Simulation summary

We ran r²SCAN+rVV10 on a gain peak (mostly the O-H stretch of weakly hydrogen-bonded OH bonded to Si; the higher in wavenumber of 2 such) in the infrared difference spectrum (after less before, reacting groups only, field normal to the surface, 20 cm-1 line width) of the step O-SiMe3* + [AlMe2(OiPr)]2 → O-Al2Me3(OiPr)2* + SiMe4 (earlier: SiMe3(NMe2) binds at O-H and loses NMe2 as HNMe2) on α-cristobalite SiO2(101) with 4.9 single silanols per nm² (1.6 nm² cell) (remark: not checked against measurements; the product may have lower forms) and found that its infrared intensity gained (per cell, as that of one line of the same height) is 73 km/mol.
When the reaction Rh(MeCp)(chd)* → Rh(cyclo[CH2CHCHCHCHCH])(MeCp)* + H* on Rh(211) precovered with 7.3 CO per nm² (1.78 nm² cell, chd: 1,3-cyclohexadiene) is calculated with harmonic transition-state theory on RPBE//rev-vdW-DF2 (remark: the barrier may be too low, as DFT didn't follow the whole path; may be too fast, as any rise to the separated fragments isn't counted; the reactant is unbound in this method, so this means little), the log10 of the forward rate constant in s⁻¹ (200 °C) is 6.7, the log10 of the forward rate constant in s⁻¹ (300 °C) is 7.9 and the log10 of the forward rate constant in s⁻¹ (400 °C) is 8.9.
When the Sc$_{\mathrm{Hf}}$–Cu$_{\mathrm{i}}$ complex in m-HfO$_{2}$ (charge -1, spin 1/2, about C1 symmetry, nucleus: Hf with 7 O at 2.09 to 2.30 Å and 1 Cu at 2.58 Å, 2.58 Å from the atom with the most spin) is calculated with r²SCAN on HSE06 geometries (remark: hardly checked against measurements for such a metal; this charge is never the stable one; the orbital term is left out, and may be large; the isotropic part lacks core polarization), the isotropic ¹⁷⁷Hf hyperfine coupling a is 29.4 MHz and the axial ¹⁷⁷Hf hyperfine coupling b (A∥ = a + 2b) is 7.83 MHz.
We ran LAK on r²SCAN geometries on an O atom (bonded to 3 Ga; 3.32 Å from the defect) at interstitial H (charge -1; as H on metal; nearest metals Ga at 1.5 Å, Ga at 2.5 Å, Ga at 2.8 Å, Ga at 3.2 Å and Ga at 3.4 Å) in Ga$_{2}$O$_{3}$ in the amorphous state (remark: such values missed their lab check; a learned potential made the glass; usually not the lowest form at this charge) and found that its quadrupole coupling C_Q of ¹⁷O is 5.46 MHz.
We ran PBEsol on r²SCAN geometries on Ag_W substitutional defect in amorphous W$_{64}$B$_{20}$N$_{16}$ (averaged over sites) (remark: not checked against measurements; a learned potential made the glass) and found that its substitution energy (against bulk Ag and bulk W) is 2.05 eV.
We ran r²SCAN+rVV10 on P42/nmc ZrO$_{2}$ containing 3.12 cation% Mg, compensating O vacancies on 1.56% and further uncompensated O vacancies on 3.12% of the O sites (σ = 0, single SQS configuration, Zr$_{31}$MgO$_{61}$) (remark: this method missed its lab check) and found that its energy relative to the polar Pca21 phase is 10.0 meV per formula unit.
When interstitial N in alpha-Al2O3 in R-3c (charge +3) is calculated with HSE06, the distance from N to O (the 3 nearest O) is 1.42 Å, the stretching force constant between N and O (the 3 nearest O) is 14.9 eV/Å², the distance from N to Al (the nearest Al) is 2.12 Å, the stretching force constant between N and Al (the nearest Al) is 4.9 eV/Å², the distance from N to Al (the 2nd nearest Al) is 2.27 Å and the stretching force constant between N and Al (the 2nd nearest Al) is 6.3 eV/Å².
When the B$_{\mathrm{Si}}$–Si$_{\mathrm{Hf}}$ complex in HfSiO$_{4}$ in I4$_{1}$/amd (charge -1, Cs symmetry, local vibrational mode: the 2nd highest of 3, mainly a stretch of O-B, in a phonon gap) is calculated with PBEsol at r²SCAN's lattice (remark: its lab check passed, but had no case like this), the harmonic wavenumber (96-site cell, one k-point) is 815 cm-1.
When an O vacancy with 2 N in place of 2 O beside it near the interface of orthorhombic Hf0.5Zr0.5O2(100) on amorphous Al2O3 (0.0 Å into the a-Al$_{2}$O$_{3}$ from interface 1) is calculated with HSE06 (remark: one site in one model; a metastable level; involves a charge at which two N have bonded as N2 or its anion; includes a wider rearrangement of the stack; this method missed its lab check), the transition level above valence band of orthorhombic Hf0.5Zr0.5O2 (+5/+4) is 2.01 eV, the transition level above valence band of orthorhombic Hf0.5Zr0.5O2 (+4/+3) is 2.76 eV, the transition level above valence band of orthorhombic Hf0.5Zr0.5O2 (+3/+2) is 1.92 eV and the transition level above valence band of orthorhombic Hf0.5Zr0.5O2 (+2/+1) is 4.29 eV.
We ran G0W0@ωB97X-D3(BJ)//ωB97X-D3(BJ) on gaseous Mo(iPrCp)H (name: hydrido(isopropylcyclopentadienyl)molybdenum) (remark: not checked against measurements; a ground state's spin is unsure) and found that its binding energy of occupied level 25 (counted from the highest, with levels of like energy grouped) is 22.6 eV, its binding energy of occupied level 26 (counted from the highest, with levels of like energy grouped) is 25.4 eV and its binding energy of occupied level 27 (counted from the highest, with levels of like energy grouped) is 27.1 eV.
We ran PBEsol ΔSCF on r²SCAN+rVV10 geometries on a surface Ti atom (bonded to 8 Si, and to N of the adsorbate; 0.1 Å above the adsorbate-free surface's top heavy atom) beside reacted HfCp(NMe2)3 (split into C6H18HfN3 (on Si and Ti) and C5H5 (on Ti)) on clean C54-TiSi$_{2}$(001) (θ = 0.64 nm⁻²) (remark: its lab check passed, but had no case like this; the thin slab distorts; the surface is metastable, as it has a lower form; its calibration, in a metal, may not carry over; other products may be lower) and found that its core-level Ti 2p3/2 binding energy (from the Fermi level, calibrated to one measured line) is 453.92 eV.
We ran HSE06 on r²SCAN geometries on an O vacancy holding one H (charge 0; with one electron trapped on metals) in non-crystalline In–Ga–Zn oxide with [In]:[Ga]:[Zn] = 4:2:3 (remark: not checked against measurements; a learned potential made the glass; such forms are almost never the stable ones; most sites may ionize in a larger cell; some sites have a separate and much higher structure than the next lower charge's) and found that its standard deviation of the whole ESR pattern from In, Ga and H hyperfine splittings (mean over 12 sites) is 318.6 mT, its standard deviation of the whole ESR pattern from In, Ga and H hyperfine splittings (lowest of 12 sites) is 47.4 mT, its standard deviation of the whole ESR pattern from In, Ga and H hyperfine splittings (highest of 12 sites) is 706.0 mT and its scatter (1σ) of the standard deviation of the whole ESR pattern from In, Ga and H hyperfine splittings (over 12 sites) is 214.7 mT.
We ran r2SCAN on Pd$_{\mathrm{Ga}}$ in GaP (charge state -3) and found that its Bader charge of P (mean over 4 atoms 2.3 Å from the defect's centre) is -0.63 e and its Bader charge of Ga (mean over 11 atoms 3.8 Å from the defect's centre) is 0.77 e.
We ran r²SCAN ΔSCF on an O atom (neighbours Zn at 1.96 Å (which has 4 O), Zn at 1.98 Å (4 O), In at 2.14 Å (5 O), In at 2.46 Å (5 O); 3.73 Å from the defect) at an O vacancy (charge +2; the missing O was bonded to 5 Zn; nearest metals Zn at 2.0 Å, Zn at 2.1 Å, Zn at 2.1 Å, Zn at 2.5 Å and Zn at 2.5 Å) in amorphous indium zinc oxide with an atomic In:Zn ratio of 1:2 (remark: not checked against measurements; a learned potential made the glass; includes a lasting rearrangement of the glass; without the cell's charged background, about 0.2 eV higher per unit of positive charge) and found that its core-level O 1s binding-energy shift (relative to its element's mean in the defect-free film) is -0.03 eV.
When the Cd$_{\mathrm{In}}$–Si$_{\mathrm{In}}$ complex in InP (charge-state-specific ground-state geometry) is calculated with HSE06, the relaxation volume (charge 0) is -17.4 Å³, the slope of the formation energy with tensile biaxial strain in the (001) plane (charge 0, minimum over orientations) is 62 meV/%, the slope of the formation energy with tensile biaxial strain in the (001) plane (charge 0, maximum over orientations) is 74 meV/%, the slope of the formation energy with tensile strain under uniaxial stress along [110] (charge 0, minimum over orientations) is 29 meV/% and the slope of the formation energy with tensile strain under uniaxial stress along [110] (charge 0, maximum over orientations) is 36 meV/%.
When an O atom (bonded to 2 Ga and 1 Zn; 2.90 Å from the defect) at an O vacancy with one H 3.6 Å away (charge -1; as H on metal; the missing O was bonded to 2 In and 1 Zn; the metals nearest to the vacant site are Zn at 1.4 Å, Ga at 1.5 Å, In at 2.4 Å, Zn at 2.9 Å and Zn at 3.5 Å) in amorphous InGaZnO$_{4}$ cooled from the melt at 3 K/ps is calculated with r2SCAN (remark: such values missed their lab check; a learned potential made the glass; metals trap two of the electrons, and in HSE06 such forms are almost never as stable as charge +1), the quadrupole coupling C_Q of ¹⁷O is 3.99 MHz and the field-gradient asymmetry η is 0.58.
When the F$_{\mathrm{O}}$–N$_{\mathrm{O}}$ complex in zircon-type ZrSiO$_{4}$ (charge-state-specific ground-state geometry) is calculated with r2SCAN (remark: not checked against measurements), the relaxation volume (charge 0) is 3.1 Å³, the slope of the formation energy with tensile biaxial strain in the (001) plane (charge 0) is -50 meV/%, the slope of the formation energy with tensile strain under uniaxial stress along [100] (charge 0, minimum over orientations) is -47 meV/% and the slope of the formation energy with tensile strain under uniaxial stress along [100] (charge 0, maximum over orientations) is -1 meV/%.
When zinc blende AlN with Be on 25% of the cation sites and Ge on 25% of the cation sites (stress-free, one quasi-random Al24Be12Ge12N48 cell) is calculated with HSE06 on r²SCAN+rVV10 geometries (remark: not checked against measurements), the highest filled level relative to the wurtzite phase's (aligned at the anions) is -0.22 eV and the lowest empty level relative to the wurtzite phase's (aligned at the anions) is -0.55 eV.
When the etch step *PdBr + *Br → PdBr2(g) (the Pd is an adatom, and takes Br from the terrace) on Pd(111) with 3.8 Br per nm² on its terrace (1.05 nm² cell) is calculated with r²SCAN+rVV10 (remark: not checked against measurements; r2SCAN+rVV10's magnetism here may be an artefact; the open-shell product is less sure; the saddle may be that of another motion), the overall barrier (largest rise from any state to a later one, desorption included) is 4.11 eV.
When gaseous AsF4 (name: arsenic tetrafluoride) is calculated with G0W0@ωB97X-D3(BJ)//ωB97X-D3(BJ) (remark: not checked against measurements), the binding energy of occupied level 1 (counted from the highest, with levels of like energy grouped) is 11.7 eV, the binding energy of occupied level 2 (counted from the highest, with levels of like energy grouped) is 15.7 eV, the binding energy of occupied level 3 (counted from the highest, with levels of like energy grouped) is 16.1 eV, the binding energy of occupied level 4 (counted from the highest, with levels of like energy grouped) is 16.4 eV, the binding energy of occupied level 5 (counted from the highest, with levels of like energy grouped) is 17.1 eV and the binding energy of occupied level 6 (counted from the highest, with levels of like energy grouped) is 18.0 eV.
When an α-In$_{2}$Se$_{3}$-type monolayer of AlInS$_{3}$ (S-Al-S-In-S from the bottom) (top-tetrahedral reversed form strained to the lattice of the bottom-tetrahedral polar form) is calculated with PBEsol (remark: not checked against measurements), the valence band maximum relative to the vacuum above is -5.566 eV and the conduction band minimum relative to the vacuum above is -3.922 eV.
When an O vacancy holding one H (charge 0; as H on metal; the missing O was bonded to 2 Ga and 1 Zn; nearest metals Zn at 1.6 Å, Ga at 2.0 Å, Ga at 2.6 Å, Ga at 3.2 Å and Zn at 3.2 Å) in amorphous gallium zinc oxide with an atomic Ga:Zn ratio of 1:2 is calculated with HSE06 on r²SCAN geometries (remark: not checked against measurements; a learned potential made the glass; it may ionize in a larger cell; this form is never the stable one in HSE06), the standard deviation of the whole ESR pattern from In, Ga and H hyperfine splittings is 75.7 mT, the standard deviation of the whole ESR pattern from In, Ga and H hyperfine splittings (without the nucleus that adds most) is 4.5 mT and the participation ratio of the spin (as a share of a cell of about 160 atoms) is 0.043.
We ran LAK on r²SCAN geometries on an O atom (bonded to 3 In and 1 Zn; 2.79 Å from the defect) at an O vacancy with one H 2.7 Å away (charge -1; as H on metal; the missing O was bonded to 3 In and 1 Zn; the metals nearest to the vacant site are In at 1.5 Å, In at 2.1 Å, Zn at 2.2 Å, In at 2.4 Å and In at 3.7 Å) in amorphous indium zinc oxide with an atomic In:Zn ratio of 2:1 (remark: such values missed their lab check; a learned potential made the glass; it may ionize in a larger cell; metals trap two of the electrons, and in HSE06 such forms are almost never as stable as charge +1) and found that its quadrupole coupling C_Q of ¹⁷O is -1.95 MHz.
When the sulfur recoil atom in MoS$_{2}$ (2H, bonded to 3 Mo, 150-atom periodic cell, 0 K, lattice optimised with r2SCAN+rVV10, four-index PKA direction [-0.18 -0.82 1 0.12], 50° from the closest bond, path 0.8 Å from the Mo atom lying 3.9 Å ahead, E$_{R}$ = 24.8 eV (single run)) is calculated with HSE06 on r²SCAN geometries (remark: not checked against measurements), the potential energy over the perfect crystal's (at the trajectory's highest frame) is 21.32 eV.
When the gas-phase protonolysis SnCl$_{2}$ + CH$_{3}$C(O)OH → Sn(CH$_{3}$C(O)O)Cl + HCl is calculated with transition-state theory with Eckart tunneling on PW6B95-D3(BJ)//ωB97X-D3(BJ) (remark: the same calculation in ωB97M-V missed its lab check on rates), the log10 of the rate constant in cm³ molecule⁻¹ s⁻¹ (100 °C, high-pressure limit) is -15.2, the log10 of the rate constant in cm³ molecule⁻¹ s⁻¹ (200 °C, high-pressure limit) is -15.1, the log10 of the rate constant in cm³ molecule⁻¹ s⁻¹ (300 °C, high-pressure limit) is -14.9 and the log10 of the rate constant in cm³ molecule⁻¹ s⁻¹ (400 °C, high-pressure limit) is -14.8.
We ran r²SCAN+rVV10 on rescaled r²SCAN geometries on N bound to a monovacancy in Os in P6$_{3}$/mmc (N in 3-fold Os coordination) (remark: not checked against measurements) and found that its binding energy of interstitial N to the vacancy (positive if they attract, without zero-point energy) is 2.29 eV and its binding energy of interstitial N to the vacancy (positive if they attract, with zero-point energy from r2SCAN) is 2.34 eV.
We ran G0W0@ωB97X-D3(BJ)//ωB97X-D3(BJ) on gaseous SeBr2 (name: selenium dibromide) (remark: not checked against measurements) and found that its binding energy of occupied level 7 (counted from the highest, with levels of like energy grouped) is 21.1 eV, its binding energy of occupied level 8 (counted from the highest, with levels of like energy grouped) is 24.7 eV and its binding energy of occupied level 9 (counted from the highest, with levels of like energy grouped) is 26.0 eV.
We ran HISS on an N vacancy with added F near the HfO$_{2}$/GaN(0001) interface (1.5 Å inside GaN from interface 1, HfO$_{2}$/GaN on the (0001) Ga face) (remark: one site in one model; a metastable level in HSE06; includes a wider rearrangement of the stack; its depth differs with its charge; the same calculation in HSE06 missed its lab check) and found that its transition level above valence band of GaN (+1/0) is 2.68 eV.
When bulk BAs (F-43m) in which 1.56% of the arsenic sites are occupied by germanium (impurity density 5.7×10²⁰ cm⁻³) (without spin-orbit coupling, periodic arrangement of neutral dopant atoms, undoped bulk r2SCAN cell dimensions) is calculated with LAK on r²SCAN geometries (remark: not checked against measurements), the calculated band gap of the undoped host is 1.719 eV.
When polar orthorhombic (Pca21) HfO2 with Gd on 12.5% of the cation sites and F on 6.25% of the anion sites (stress-free, one quasi-random Hf28Gd4O60F4 cell, uniform polarization reversal with oxygen crossing the cation planes, through Pbcm) is calculated with LDA (remark: not checked against measurements), the switching barrier is 151.9 meV per formula unit, the energy of the reversed state relative to the start, with the dopants left in place is 12.4 meV per formula unit and the spontaneous polarization (half the charge switched along c) is 63.5 μC/cm².
When an ordered monolayer of the carboxylic acid C5H10O2 (R-COOH → RCOO* + ½ H2, R = butyl) on clean ruthenium (10$\bar{1}$0) surface (Γ = 4.36 molecules nm⁻², 1/cell) is calculated with rev-vdW-DF2 (remark: not checked against measurements), the reaction energy per molecule (from the uncoated surface and the gas, negative if favourable) is -2.08 eV, the reaction energy per area (from the uncoated surface and the gas, negative if favourable) is -9.1 eV/nm² and the work function of the uncoated surface is 5.10 eV.
When Ge-Si bond breaking by OH⁻(aq) in SiGe modeled as a GeH$_{2}$F-SiH$_{3}$ cluster (associative pathway, 3 additional explicit waters, etchant concentration 1 mol/L) is calculated with PBE0-D3(BJ)/SMD//B3LYP-D4 (remark: this method missed its lab check; no saddle was found, so a constrained structure stands in for it; in ωB97M-V/SMD it lies below a neighboring minimum, so is no barrier from that side), the Gibbs energy of the first transition state relative to the separated reactants (Ge-O forms, 25 °C) is 30.9 kJ/mol.